First-principles data

YCo₄Ni₈ (space group #12) / r2SCAN / D(E) averaged from about 0.4 eV below to about 0.4 eV above EF: 0.947 states/eV per atom / DOS spin polarization near EF: -64.92 % / highest spin moment of any atom: 1.831 μB